With HSE06+D3, we obtain for an atomically thin sheet of rhombohedral PSi (space group #166) (number of layers: 1) a valence band maximum below the vacuum level of 6.41 eV.

Calculations on the (010) surface plane of monoclinic ordered Cd0.75Hg0.25S0.75Se0.25 (space group #8) (film 8.4 angstroms in thickness) with DFT-HSE06 yield a valence band maximum below the vacuum level of 6.48 eV.

With r2SCAN+rVV10, we obtain for the (001) surface plane of monoclinic MnO4Ti (space group #13) (film 7.3 angstroms in thickness) (remark: not the ground state) a valence band maximum below the vacuum level of 6.83 eV.

With WC, we obtain for the (010) surface plane of monoclinic Al2AsGaSb2 (space group #8) (film 8.5 angstroms in thickness) a valence band maximum below the vacuum level of 4.93 eV.

With DFT-PBEsol, we obtain for the (110) surface plane of tetragonal CeO4Si (space group #141) (film 9.9 angstroms in thickness) a valence band maximum below the vacuum level of 7.42 eV.

Calculations on v(Cl)^0 in a sheet of Cl3Co (32-atom supercell) with DFT-HSE06 (remark: doubtful) yield a valence band maximum below the vacuum level of 6.70 eV.

With rVV10, we obtain for an atomically thin sheet of monoclinic AgGaP2S6 (space group #5) (2-layer-thick film) a valence band maximum below the vacuum level of 5.93 eV.

Calculations on the (100) surface of K2HOBr (space group P21/m) (12.6 Å film) with DFT-PBEsol yield a valence band maximum below the vacuum level of 4.47 eV.